When (Dy, Ta) co-doped rutile TiO$_{2}$ with 1 Dy and 1 Ta on Ti sites in 8 formula units (lowest-energy arrangement identified, zero stress, space group Cm (No. 8), axes of the ideal rutile cell with a ≤ b) is calculated with LDA (remark: the same calculation in r2SCAN+rVV10 missed its lab check; the cell is polar, so this may be a frozen ferroelectric's response; its symmetry isn't settled; undoped rutile TiO2 comes out much too soft), the soft-mode frequency along the a axis is 6 1/cm, the soft-mode frequency (E ∥ b) is 6 1/cm, the soft phonon frequency for polarization along c is 91 1/cm, the fraction of the a-axis ionic permittivity due to the soft mode is 0.12, the fractional soft-mode contribution to ε$_{ion}$ along b is 0.12 and the fractional soft-mode contribution to ε$_{ion}$ along c is 0.39.